First-principles data

Within r2SCAN+U, rhombohedral Al<sub>3</sub>FeLa<sub>4</sub>O<sub>12</sub> in R-3c is found to have a largest atomic moment of 3.98 μB, a magnetisation of 0.00 T and a lead of parallel spins over the best other order of -1 meV per magnetic atom.